Crystal, Space group, System, Functional, Result
TiNbRu4Al2, #25, -, PET-OMat-S (machine-learned potential), ΔHf -0.38 eV per atom
ordered In0.5Ga0.5S0.25Se0.75, #156, -, HSEsol, calculated minimum vertical band gap 1.144 eV
CdZrO2Br2, #99, at 4 GPa, HSE06@PBE, calculated minimum vertical band gap 2.866 eV
Ga3P2As, I-4m2, -, DFT-PBE, volume 21.7 A^3/atom